First-principles data

Ti2Rh3 (I4/mmm) by r2SCAN meta-GGA -> L* 76, CIELAB red-green coordinate a* -1, yellowness (b*) -2, C* value in CIELAB color space 3
Ta2MoAu (P4/mmm) by r2SCAN meta-GGA -> L* 78, CIELAB red-green coordinate a* -3, yellowness (b*) 1, C* value in CIELAB color space 3
LaY2S4 (Cmcm) by r2SCAN meta-GGA -> L* 41, CIELAB red-green coordinate a* -1, yellowness (b*) -9, C* value in CIELAB color space 9
Sr2YPd3Sb4 (P-4m2) by r2SCAN+rVV10 -> L* 66, CIELAB red-green coordinate a* 0.00, yellowness (b*) -6, C* value in CIELAB color space 6